Computed values

## Ni2O(AsO4) (C2/c)
r²SCAN+U results
density: 5.10 g/cm³
states at Fermi level: 0.073 per eV per atom

## Ni2Ga2O5 (P2221, #17)
r²SCAN+U results
density: 6.26 g/cm³
energy above competing phases: 21 meV/atom

## AgTlGe2As4 (I-4, #82)
r²SCAN+rVV10 results
density: 6.29 g/cm³
energy above competing phases: 74 meV/atom
cohesive energy: 3.21 eV/atom
states at Fermi level: 0.02 per eV per atom

## RhAs4 (R-3m, #166)
r²SCAN+rVV10 results
density: 7.13 g/cm³
energy above competing phases: 310 meV/atom
cohesive energy: 3.70 eV/atom
states at Fermi level: 0.43 per eV per atom

## KTiTe2 (R-3m, #166)
r2SCAN meta-GGA results
density: 4.68 g/cm³
energy above competing phases: 24 meV/atom
cohesive energy: 3.55 eV/atom
states at Fermi level: 0.40 per eV per atom

## 1T-MnO2
r²SCAN+U results
density: 4.33 g/cm³
observed: MnO2 (pyrolusite, P42/mnm): density = 5.03 g/cm³ (298 K)

## In4BiSb3 (P2/m, #10)
r²SCAN+rVV10 results
density: 6.11 g/cm³
energy above competing phases: 44 meV/atom
cohesive energy: 2.81 eV/atom

## BiMoSbSe5 (P1, #1)
r²SCAN+rVV10 results
density: 6.22 g/cm³
energy above competing phases: 61 meV/atom
cohesive energy: 3.56 eV/atom

## FeScTaO5 (Cmc21, #36)
r²SCAN+U results
density: 5.83 g/cm³
energy above competing phases: 35 meV/atom

## La2CoSn4 (Amm2)
r2SCAN meta-GGA results
density: 7.25 g/cm³
energy above competing phases: 6 meV/atom
cohesive energy: 4.28 eV/atom
states at Fermi level: 0.40 per eV per atom

## LiCrBO3(OH) (Cc)
r²SCAN+U results
density: 3.72 g/cm³
energy above competing phases: 58 meV/atom

## LaGe3N5 (P21/c, #14)
r2SCAN meta-GGA results
density: 5.83 g/cm³
cohesive energy: 4.96 eV/atom

## Mn3MoN4 (P63/mmc)
r2SCAN meta-GGA results
density: 6.84 g/cm³
energy above competing phases: 9 meV/atom
states at Fermi level: 0.05 per eV per atom

## Y2Mn3Al (R-3m, #166)
r2SCAN meta-GGA results
density: 5.03 g/cm³
energy above competing phases: 5 meV/atom
cohesive energy: 3.82 eV/atom
states at Fermi level: 0.77 per eV per atom

## MgNiAl5 (Cmc21, #36)
r2SCAN meta-GGA results
density: 3.33 g/cm³
energy above competing phases: 117 meV/atom
cohesive energy: 3.60 eV/atom
states at Fermi level: 0.36 per eV per atom

## Lu2MoN4 (Fd-3m), no spin
r2SCAN meta-GGA results
density: 8.93 g/cm³
cohesive energy: 6.04 eV/atom

## ScAl(BO3)2 (R-3, #148)
r2SCAN meta-GGA results
density: 3.53 g/cm³
energy above competing phases: 2 meV/atom
cohesive energy: 6.82 eV/atom

## In2Al (P21/c)
r2SCAN meta-GGA results
density: 6.09 g/cm³
cohesive energy: 2.78 eV/atom
states at Fermi level: 0.42 per eV per atom

## Ir2FeGa (Cmcm, #63)
r2SCAN meta-GGA results
density: 15.54 g/cm³
energy above competing phases: 18 meV/atom
cohesive energy: 5.77 eV/atom
states at Fermi level: 0.29 per eV per atom

## Cu4VO4 (I-4m2)
r²SCAN+U results
density: 4.52 g/cm³
energy above competing phases: 154 meV/atom

## Ni9Se2S4 (P321, #150)
r2SCAN meta-GGA results
density: 6.58 g/cm³
energy above competing phases: 4 meV/atom
cohesive energy: 4.30 eV/atom
states at Fermi level: 0.43 per eV per atom

## Cr2Te3 (P-31c, #163)
r2SCAN meta-GGA results
density: 6.28 g/cm³
energy above competing phases: -8 meV/atom
cohesive energy: 3.22 eV/atom
states at Fermi level: 0.23 per eV per atom
observed: density = 7 g/cm³

## CrVO3 (R32)
r²SCAN+U results
density: 5.04 g/cm³
energy above competing phases: 13 meV/atom

## MgV2S3 (P63/mmc, #194)
r2SCAN meta-GGA results
density: 3.73 g/cm³
energy above competing phases: 42 meV/atom
cohesive energy: 4.72 eV/atom